First-principles data

With r²SCAN on r²SCAN+rVV10 geometries, we obtain for a Cl atom (in Cl5Si2; bonded to Si; one of 4 alike) of the adsorbed product of the step O-H* + Si2Cl6 → O-Si(SiCl3)Cl2* + HCl (SiCl3 = trichlorosilyl) on OH-covered β-Ga2O3(010) (terminal hydroxyl density 5.8 nm⁻², bridging hydroxyl density 5.8 nm⁻²) (coverage 0.73 per nm²) (remark: the product may have lower forms) a ground-state QTAIM charge of Cl of -0.73 e, a Bader charge on Cl in the core-hole state, including the charge of the hole of 0.03 e, an extra electrons in the adsorbate's Bader volumes with the core hole relative to the ground state (overestimate of charge transfer) of 0.12 and a range of initial-state Cl 2p3/2 core-level shifts among like atoms (max − min) of 0.45 eV.
With HSE06 hybrid DFT, we obtain for S on Ge's site next to a vacancy of Ge in diamond-cubic Ge (Fd-3m) (at the measured lattice, charge +1, spin 1/2, about Cs symmetry, nucleus: Ge with 3 Ge at 2.46 to 2.48 Å, with the most spin) (remark: probably depends on the cell's size; sensitive to the k-mesh) an atomic spin population (Voronoi partitioning) of 0.332 electrons, a net s-electron spin within the atom's projector augmented-wave sphere of 0.050 electrons, a spin-up minus spin-down p occupation in the atom's PAW sphere of 0.146 electrons and a d contribution to the site's PAW-sphere spin magnetisation of -0.001 electrons.
Calculations on an Y–N defect pair (Y_Zr–N_O) in HfZrO4 (HZO) (Pc) (polar orthorhombic phase, Hf and Zr in alternate (001) planes, charge +3, spin 1/2, on the O site with 1 Hf and 2 Zr at a mean 2.11 Å, about C1 symmetry, nucleus: Zr with 7 O at 2.07 to 2.36 Å, 3.2 Å from the atom with the most spin) with r²SCAN on HSE06 geometries (remark: the isotropic part is numerically unsure by about 3 MHz; the isotropic part lacks core polarization; in a test radical the isotropic part was over 25% off the all-electron value) yield an isotropic ⁹¹Zr HFCC of -14.6 MHz.
Calculations on Sn-site Si (Si_Sn) in rutile tin dioxide (net spin 1 μB at charge +1 and 0 μB at charge 0) with HSE06 hybrid DFT (remark: such values missed their lab check) yield an effective harmonic phonon energy of the q = +1 potential energy curve in the +1/0 configuration coordinate diagram of 28 meV, a ΔE_rel at q = 0, initial geometry q = +1 of 1.32 eV, a Huang–Rhys factor on the q = 0 potential energy surface, starting from the q = +1 structure of 37, an effective harmonic phonon energy of the q = 0 potential energy curve in the +1/0 configuration coordinate diagram of 31 meV and a full width at half maximum of the emission band at 0 K for electron capture at charge +1 of 0.53 eV.
With LAK on r²SCAN geometries, we obtain for an O atom (bonded to 2 In and 1 Ga; 2.76 Å from the defect) at an O vacancy holding two H (charge 0; as two H on metals; the missing O was bonded to 3 In and 1 Ga; nearest metals Ga at 1.9 Å, In at 2.3 Å, In at 2.4 Å, In at 2.8 Å and Zn at 3.3 Å) in low-density amorphous InGaZnO4 (5.53 g/cm³) (remark: such values missed their lab check; a learned potential made the glass; includes a lasting rearrangement of the glass; the sign means little, as η is near 1) a ¹⁷O quadrupolar coupling constant C_Q of 3.93 MHz.
With rev-vdW-DF2 on rescaled r²SCAN+rVV10 geometries, we obtain for cleavage along the (10-10) plane of BN (boron nitride) (P63/mmc) (layered hexagonal structure, cut between atomic planes 1.44 Å apart, with B and N outermost on both sides, reconstructed in a cell of 2.50 × 13.05 Å) (remark: not checked against measurements; the clean faces are a reconstruction, which may need heat to form; may depend on the slab's thickness; the slab may have begun to change phase, so it may depend on the thickness) a relaxed work of separation (both faces together, for the lowest structure found in r2SCAN+rVV10) of 3.44 J/m².
With r²SCAN+rVV10, we obtain for Al,Ti-codoped polar orthorhombic (Pca2_1) Hf0.5Zr0.5O2 with Al on 6.25% and Ti on 3.12% of the cation sites and compensating vacancies on 1.56% of the O sites (stress-free, one quasi-random Zr15Hf14Al2TiO63 cell) (remark: not checked against measurements) an average high-frequency dielectric constant ε∞ of 4.84.
With r²SCAN on HSE06 geometries, we obtain for an Y–N defect pair (Y_Hf–N_O) in hafnon (hafnium silicate) (charge 0, spin 1, about Cs symmetry, nucleus: Hf with 7 O at 2.04 to 2.30 Å and 1 N at 2.23 Å, 2.23 Å from the atom with the most spin) (remark: the isotropic part lacks core polarization) a ¹⁷⁷Hf isotropic hyperfine parameter a_iso of -18.3 MHz and an axial part (A∥ − A_iso)/2 of the ¹⁷⁷Hf hyperfine tensor of -0.81 MHz.